{"formula": "R-Nb2O5", "sg": "C2/m", "case": "+3.6% shear strain between [010] and [001]", "xc": "GGA-PBEsol", "strain-induced change in total energy [meV/atom]": 2.885, "shear stress [GPa]": 1.846}
{"formula": "PtS", "sg": "P42/mmc", "case": "-1.5% biaxial strain in the (100) plane", "xc": "MS-PBEl", "strain-induced change in total energy [meV/atom]": 8.553, "mean in-plane stress σ_∥ (positive = tensile) [GPa]": -4.956}
{"formula": "27R-CSi", "case": "+1.5% uniaxial deformation along [11̄00]", "xc": "non-SCC DFTB (tight binding)", "strain-induced change in total energy [meV/atom]": 3.122, "tension-positive uniaxial stress [GPa]": 6.150}
{"formula": "SiTiZn₂", "sg": "P4/mmm", "case": "+2% biaxial strain in (001), no Poisson relaxation", "xc": "MACE-MPA-0 (machine-learned potential)", "strain-induced change in total energy [meV/atom]": 10.43, "mean in-plane stress σ_∥ (positive = tensile) [GPa]": 5.522}
{"formula": "ordered Sn₀.₁₂₅Si₀.₈₇₅", "sg": "P4̄m2", "case": "+1% biaxial strain in (001), no Poisson relaxation", "xc": "TPSS", "strain-induced change in total energy [meV/atom]": 2.448, "mean in-plane stress σ_∥ (positive = tensile) [GPa]": 1.845}
{"formula": "ordered Mg₀.₅Zn₀.₅Te", "sg": "P4̄m2", "case": "-1.2% uniaxial deformation along [001]", "xc": "r²SCAN", "strain-induced change in total energy [meV/atom]": 0.524, "tension-positive uniaxial stress [GPa]": -0.425}
{"formula": "ordered Sr₀.₅Ca₀.₅BiO₃", "sg": "R3", "case": "(101̄0) biaxial strain, ε = -0.75%", "xc": "PET-MAD-S 1.6 (machine-learned potential)", "strain-induced change in total energy [meV/atom]": 0.802, "mean in-plane stress σ_∥ (positive = tensile) [GPa]": -1.118}
{"formula": "rutile-type O₂Ru", "case": "+1.5% uniaxial deformation along [100]", "xc": "CHGNet 0.3.0 (machine-learned potential)", "strain-induced change in total energy [meV/atom]": 0.233, "tension-positive uniaxial stress [GPa]": 0.591}